Calculated properties

| formula | space group | theory | remark | result |
|---|---|---|---|---|
| cubic ZrMo2(111) on an α-GaF3(01-12) substrate | - | r2SCAN+rVV10 | this method failed a lab check: work of separation | work per unit area to separate the interface into two free surfaces 2.39 J m-2 |
| cubic RbBr(100) on orthorhombic Na3AgO2(001) | - | r2SCAN+rVV10 with HSE06 band edges | - | ΔE_v (RbBr relative to Na3AgO2) -3.05 eV; ΔE_c (RbBr relative to Na3AgO2) 0.0202 eV |
| tetragonal CuAlS2(110) on cubic CdS(110) | - | r2SCAN+rVV10 with HSE06 band edges | - | ΔE_v (CuAlS2 relative to CdS) 0.885 eV; ΔE_c (CuAlS2 relative to CdS) 1.91 eV |
| La3 O12 Ti4 | No. 155 | r2SCAN | - | lattice mismatch strain with SrTiO3(111) for the best simple match that retains symmetry 0.2 % |
| B1 Ta1 | No. 225 | r2SCAN | - | enthalpy of formation -0.7 eV per atom |
| BeZn2P2 | P42/nmc | r2SCAN | - | modulus of rigidity (G) 55 GPa; elastic modulus (E) 133 GPa |
| Pnnm CuSe2(010) on R-3c InF3(10-14), fit 2 | - | r2SCAN+rVV10 | this method failed a lab check: work of separation | work per unit area to separate the interface into two free surfaces 0.702 J m-2 |
| P63/mmc MoSe2(0001) on R-3m Ba3As2O8(0001) | - | r2SCAN+rVV10 | - | work per unit area to separate the interface into two free surfaces 0.324 J m-2; closest atomic contact across the interface 3.60 angstrom; dipole-induced potential shift at the interface 0.359 eV |
| Li2Mg5S6 | P42/nmc | DD-r2SCANH | - | DD-r2SCANH minimum direct gap minus fundamental gap 0.00 eV |
| Sr5Ge3/Ge(110) | - | r2SCAN | - | specific interface energy γ_i 0.280 J m-2 |
| ZrC on BeTe(110) | - | r2SCAN with HSE06 band edges | this method failed a lab check: a barrier's change between two contacts on one III–V crystal; this method failed a lab check: a barrier's change between two nitrides or other such compounds on Si or Ge | n-type Schottky barrier 1.86 eV; p-type Schottky barrier 0.547 eV |
| cubic RbH(100) on a cubic ZrOS(100) substrate | - | r2SCAN+rVV10 | - | work per unit area to separate the interface into two free surfaces 1.27 J m-2; closest atomic contact across the interface 1.99 angstrom; dipole-induced potential shift at the interface -1.70 eV |
| Al/BeTe(110) | - | r2SCAN | - | specific interface energy γ_i 0.703 J m-2 |
| Pm-3m Sr3BiN(100) on Pa-3 FeS2(100) | - | r2SCAN+rVV10 with HSE06 band edges | - | ΔE_v (Sr3BiN relative to FeS2) 1.48 eV; ΔE_c (Sr3BiN relative to FeS2) -0.0354 eV |
| In0.3125Ga0.6875As0.75Sb0.25–GaAs0.0625Sb0.9375 heterointerface, strained to InP (001) | - | HSE06 + spin-orbit coupling | - | ΔE_c (GaAs0.0625Sb0.9375 relative to In0.3125Ga0.6875As0.75Sb0.25) 0.701 eV; ΔE_v (In0.3125Ga0.6875As0.75Sb0.25 relative to GaAs0.0625Sb0.9375) -0.507 eV; theoretical band gap of In0.3125Ga0.6875As0.75Sb0.25 0.495 eV; theoretical band gap of GaAs0.0625Sb0.9375 0.688 eV |
| rhombohedral NaYS2(10-14) on a rhombohedral NaHoS2(10-14) substrate | - | r2SCAN+rVV10 | - | work per unit area to separate the interface into two free surfaces 1.27 J m-2; closest atomic contact across the interface 2.73 angstrom; dipole-induced potential shift at the interface -0.111 eV |